Calculated properties

Compound & Symmetry & Case & Method & Remark & Formation enthalpy [eV] \\
\hline
BeH2 & I-42d & neutral H interstitial, 48-atom cell, Be-rich & r2SCAN & - & 2.8 \\
AgPdPtMg & Pmmm & neutral palladium on the magnesium site, pure-element reservoirs, 32-atom supercell & r2SCAN & - & 1.8 \\
Sn$_{2}$Sc$_{6}$O & P$\bar{3}$m1 & neutral hydrogen in an interstitial position, pure-element reservoirs, 27-atom supercell & PBEsol & - & -0.8 \\
AlRh$_{2}$Mg & P4/mmm & neutral aluminum on the magnesium site, pure-element reservoirs, 32-atom supercell & PBEsol & - & -1.5 \\
TaZr$_{2}$Se$_{5}$Te & P1 & neutral tantalum-site vacancy, pure-element reservoirs, 36-atom supercell & HSE06+D3(BJ) & doubtful: it includes the strain energy of another functional's geometry & 3.0 \\
TaBiCa$_{2}$O$_{6}$ & R$\bar{3}$ & neutral calcium-site vacancy, pure-element reservoirs, 30-atom supercell & MACE-MPA-0 (machine-learned potential) & - & 5.9 \\
Ag$_{2}$PtBa$_{4}$ & P$\bar{1}$ & neutral silver-site vacancy, pure-element reservoirs, 35-atom supercell & HSE06 & doubtful: it includes the strain energy of another functional's geometry & 0.5 \\
AgPtMo$_{5}$Nb & Pmm2 & neutral molybdenum on the niobium site, pure-element reservoirs, 32-atom supercell & SOGGA11 & doubtful: it includes the strain energy of another functional's geometry & 0.4 \\
GaCo$_{2}$Ge$_{2}$ & P$\bar{3}$m1 & neutral cobalt-site vacancy, pure-element reservoirs, 30-atom supercell & HSE06 & doubtful: it includes the strain energy of another functional's geometry & 0.1 \\
Zr$_{2}$Hf$_{3}$C$_{2}$N$_{3}$ & I4mm & neutral carbon-site vacancy (next to 5 Hf and 1 Zr), pure-element reservoirs, 50-atom supercell & PBEsol & - & 1.5 \\
AlB2P3 & Pmm2 & neutral P vacancy (next to 4 B), 48-atom cell, from the pure elements & r2SCAN & - & 5.1 \\
Ag$_{2}$CaSr$_{2}$ & P4/mbm & neutral calcium-site vacancy, pure-element reservoirs, 30-atom supercell & r2SCAN & - & 0.9 \\